At the transition-state theory on rev-vdW-DF2//r²SCAN+rVV10 level, the reaction Ta(NMe2)5 → C10H29N5Ta* + H* (by C-H scission; Ta(NMe2)5 = pentakis(dimethylamido)tantalum) at a full inhibitor layer of butanethiol (bound by BuSH → C4H9S* + ½ H2; 5.7 per nm²), less one molecule per cell, on bare Ru(0001) surface (cell footprint 1.57 nm², gas pressure set to 10 Pa) (remark: not checked against measurements; from a constrained structure, not a true saddle; with estimated vibrations) shows an E$_{a}$(from adsorbed state, 250 °C) in the Arrhenius rate law of 4.50 eV, a log10(k/s⁻¹) from the adsorbed state at 250 °C of -33.8 and a log10 of the reaction probability per impingement at T = 250 °C of -48.6. At the transition-state theory on optB88-vdW//r²SCAN+rVV10 level, the reaction O-H* + Hf(NO3)4 → O-Hf(NO3)3* + HNO3 at a full inhibitor layer of bis(dimethylamino)dimethylsilane (bound by SiMe2(NMe2)2 + H* → SiC4H12N* + C2H7N; 2.1 per nm²), less one molecule per cell, on amorphous SiO2 with 4.1 OH per nm² (1.45 nm² cell, gas at 10 Pa) (remark: not checked against measurements; one patch of a glass that a learned potential made; the reference layer relaxed to a lower form; the slab has a lower form; with estimated vibrations) shows an E$_{a}$(from adsorbed state, 250 °C) in the Arrhenius rate law of 0.28 eV, a log10(k/s⁻¹) from the adsorbed state at 250 °C of 8.5, a log10 of the backward rate constant (s⁻¹) at 250 °C of 13.0 and a log10 of the reaction probability per impingement at T = 250 °C of -0.2. According to transition-state theory on r²SCAN+rVV10, the reaction Ru(tmm)(CO)3 → C7H5O3Ru* + H* (by C-H scission; Ru(tmm)(CO)3 = tricarbonyl(trimethylenemethane)ruthenium) at a full inhibitor layer of trimethoxy(propyl)silane (bound by Si(nPr)(OMe)3 → SiC5H13O2* + CH2O* + ½ H2; 2.0 per nm²), less one molecule per cell, on bare W(110) surface (cell footprint 1.48 nm², gas pressure set to 10 Pa) (remark: not checked against measurements; the reference layer relaxed to a lower form; with estimated vibrations) has an E$_{a}$(from adsorbed state, 250 °C) in the Arrhenius rate law of 0.14 eV, a log₁₀ of the Arrhenius prefactor for the surface reaction starting from the adsorbed state, in s⁻¹, at 250 °C of 13.1, a log10(k/s⁻¹) from the adsorbed state at 250 °C of 11.8, a log10 of the backward rate constant (s⁻¹) at 250 °C of 4.9 and a log10 of the reaction probability per impingement at T = 250 °C of 0.0. At the transition-state theory on optB88-vdW//r²SCAN+rVV10 level, the reaction O-H* + HfCl4 → O-HfCl3* + HCl at a full inhibitor layer of (dimethylamino)trimethylsilane (bound by SiMe3(NMe2) + H* → SiC3H9* + C2H7N; 2.5 per nm²), less one molecule per cell, on a-HfO$_{2}$ with a surface OH coverage of 6.7 per nm² (cell footprint 1.19 nm², gas pressure set to 10 Pa) (remark: not checked against measurements; from a constrained structure, not a true saddle; one patch of a glass that a learned potential made; the products lie above the transition state; with estimated vibrations) shows an E$_{a}$(from adsorbed state, 250 °C) in the Arrhenius rate law of 1.34 eV, a log10(k/s⁻¹) from the adsorbed state at 250 °C of 0.2 and a log10 of the reaction probability per impingement at T = 250 °C of 0.0.